Calculated properties

InAlP₂ (P-4m2) with 1.56% of the P sites occupied by S (3.4×10²⁰ cm⁻³), ordered alloy phase, periodic dopants in the neutral charge state, lattice vectors of the r2SCAN-relaxed undoped host by r2SCAN (remark: the same calculation in HSE06 missed its lab check) → change from spin-orbit coupling in the optical effective mass (undoped host with as many electrons in rigid bands) 2 %
InP (F-43m) with Hg on 6.25% of the In sites (1.2×10²¹ cm⁻³), periodic array of neutral dopants, at the undoped r2SCAN+rVV10 lattice by r2SCAN (remark: the same calculation in HSE06 missed its lab check) → change from spin-orbit coupling in the optical effective mass (undoped host with as many holes in rigid bands) 4 %
InSb (F-43m) with Sn on 3.12% of the Sb sites (4.5×10²⁰ cm⁻³), periodic array of neutral dopants, at the undoped r2SCAN+rVV10 lattice by r2SCAN (remark: the same calculation in HSE06 missed its lab check) → change from spin-orbit coupling in the optical effective mass (undoped host with as many holes in rigid bands) 25 %
ZnO (P63mc) with Bi on 6.25% of the Zn sites (2.6×10²¹ cm⁻³), periodic array of neutral dopants, at the undoped r2SCAN lattice by r2SCAN (remark: the same calculation in HSE06 missed its lab check) → change from spin-orbit coupling in the optical effective mass (undoped host with as many electrons in rigid bands) 0.0 %
CdSe:Ga (wurtzite, P63mc) with Ga_Cd on 6.25% of the Cd sublattice, 1.1×10²¹ cm⁻³, r2SCAN+rVV10-optimized lattice of the undoped material, ordered uncharged dopants by r2SCAN (remark: the same calculation in HSE06 missed its lab check) → change from spin-orbit coupling in the optical effective mass (undoped host with as many electrons in rigid bands) 0.0 %
γ-InSe (R3m) with Si on 2% of the In sites (3.4×10²⁰ cm⁻³), bulk layered crystal, periodic array of neutral dopants, site beside 3 Se and 1 In (in its layer's lower half, along z), at the undoped r2SCAN+rVV10 lattice, site symmetry 3m by r2SCAN on r2SCAN+rVV10 geometries (remark: the same calculation in HSE06 missed its lab check; another form is close in energy, and other methods may prefer it) → change from spin-orbit coupling in the optical effective mass (undoped host with as many electrons in rigid bands) 0.0 %
Si3Ge (P-4m2) with Be on 2.08% of the Si sites (7.5×10²⁰ cm⁻³), ordered alloy, periodic array of neutral dopants, site beside 2 Si and 2 Ge, at the undoped r2SCAN lattice, site symmetry mm2 by r2SCAN (remark: the same calculation in HSE06 missed its lab check; another form is close in energy, and other methods may prefer it) → change from spin-orbit coupling in the optical effective mass (undoped host with as many holes in rigid bands) 2 %
MgZnO₂ in space group Pmc2₁ with 1.56% F substitution on the O sublattice, 6.6×10²⁰ cm⁻³, ordered alloy, periodic array of neutral dopants, site beside 2 Mg and 2 Zn, at the undoped r2SCAN lattice, site symmetry m by r2SCAN (remark: the same calculation in HSE06 missed its lab check; another form is close in energy, and other methods may prefer it) → change from spin-orbit coupling in the optical effective mass (undoped host with as many electrons in rigid bands) 0.0 %
AlP (F-43m) with Mg replacing 3.12% of the Al atoms (7.6×10²⁰ cm⁻³), periodic charge-neutral doping, pristine r2SCAN lattice constants by r2SCAN (remark: the same calculation in HSE06 missed its lab check) → change from spin-orbit coupling in the optical effective mass (undoped host with as many holes in rigid bands) 5 %
GaAs (F-43m) with Ca on 1.56% of the Ga sites (3.4×10²⁰ cm⁻³), periodic array of neutral dopants, at the undoped r2SCAN lattice by r2SCAN (remark: the same calculation in HSE06 missed its lab check) → change from spin-orbit coupling in the optical effective mass (undoped host with as many holes in rigid bands) 23 %
SiGe (F-43m) with Zn replacing 1.56% of the Ge atoms (3.7×10²⁰ cm⁻³), ordered alloy phase, periodic dopants in the neutral charge state, lattice vectors of the r2SCAN-relaxed undoped host by r2SCAN (remark: the same calculation in HSE06 missed its lab check) → change from spin-orbit coupling in the optical effective mass (undoped host with as many holes in rigid bands) 8 %